Simulation summary

formula & symmetry & functional & result \\
\hline
CuLa3O6 & Cmc21 & r2SCAN and HSE06 & elastic tensor component C11 180 GPa; elastic tensor component C12 72.2 GPa; elastic tensor component C13 83.8 GPa; elastic tensor component C22 175 GPa; elastic tensor component C23 84.0 GPa; elastic tensor component C33 222 GPa \\
PuF5 & I4/m & r2SCAN+rVV10 & 298 K rms displacement ⟨u_c²⟩^(1/2) of plutonium atoms 0.082 Å; square root of the mean-square displacement (MSD) of Pu along an axis normal to c at 298 K 0.134 Å; 298 K rms displacement ⟨u_c²⟩^(1/2) of fluorine atoms 0.153 Å; square root of the mean-square displacement (MSD) of F along an axis normal to c at 298 K 0.164 Å \\